Si nitride Si-N bond cleavage by H3PO4 + H3O⁺ (Si(NHSiH3)2F-NHSiH3 cluster, water as solvent), reactants plus 3 explicit H2O, preformed etchant complex conc. 1 M, associative mechanism; r2SCAN-D4/SMD//B3LYP-D4 (remark: this method missed its lab check; ωB97M-V's Si-N barriers are far below those from measured etch rates); Gibbs energy barrier at 25 °C (largest rise from the reactants or any minimum reached first): 22.5 kJ/mol; log10 of the Eyring rate per bond in s⁻¹ (25 °C, 1 mol/L of preassociated etchant): 8.9
amorphous In-Zn-O with In:Zn = 5:1, In atom (bonded to 5 O at 2.08 to 2.28 Å) (the lower in coupling of 2 such), pristine, quenched model 1; r2SCAN with semicore states (remark: such values missed their lab check, which had only other elements; a learned potential made the glass); quadrupole coupling C_Q of ¹¹⁵In: -275 MHz
gaseous TeBr(NH2), name: amidobromotellurium; ωB97M-V//ωB97X-D3(BJ); Te 5p share of the extra electron's orbital in the relaxed anion: 65 %; Br 4p share of the extra electron's orbital in the relaxed anion: 27 %; N 2p share of the extra electron's orbital in the relaxed anion: 4 %; root-mean-square radius of the extra electron's orbital in the relaxed anion: 2.2 Å
gas-phase dissociation SiH3(iBu)⁺ → SiH2(iBu) + H⁺; ωB97M-V//ωB97X-D3(BJ) (remark: not checked against measurements); dissociation energy at 0 K: 7.89 eV